Ti2NbRu3, (110) film, about 9 Å thick ({110} on the underlying cubic axes), with Ir for the outermost Ru / rev-vdW-DF2 / density of states N(E) averaged over approximately EF ± 0.2 eV 0.517 states/eV per atom
HgFeC4N4S4 (space group I-4), neutral H interstitial, 28-atom cell / OFR2 / density of states N(E) averaged over approximately EF ± 0.4 eV 0.175 states/eV per atom / degree of spin polarisation around EF -84.29 % / total spin moment ms of the cell 8.998 Bohr magnetons / maximum local spin moment 3.583 Bohr magnetons
(11-20)-oriented rhombohedral Ni2CuAl5 surface (space group R3m), 5.6 Å thin film / DFT-r2SCAN (remark: doubtful) / density of states N(E) averaged over approximately EF ± 0.2 eV 0.487 states/eV per atom
TaFe2Sn (space group Fm-3m), neutral Fe vacancy, 32-atom cell / DFT-r2SCAN (remark: not the ground state) / mean radial shift ⟨Δr⟩ of the defect's first neighbours (negative if inward) -0.037 Å / max. displacement of host atoms 0.086 Å
orthorhombic In2Al2PAs3 (space group Amm2), neutral native aluminum interstitial (Al_i), periodic cell with 32 atoms / DFT-PBEsol / calculated E_gap (HOMO-LUMO) 0.000 eV
rhombohedral VSe2H (space group R3m), atomically thin sheet, 3L / HSE06+D3(BJ) / calculated bandgap energy 1.54 eV
hexagonal MgZnIn (space group P-6m2) / DFT-PBEsol / heat of formation -0.02 eV/atom
La2SnSe, (010)-cut slab, thickness t ≈ 12 Å (ordered-cell indices), Y substitution at the outermost La sites / MGGAC / density of states N(E) averaged over approximately EF ± 0.2 eV 0.445 states/eV per atom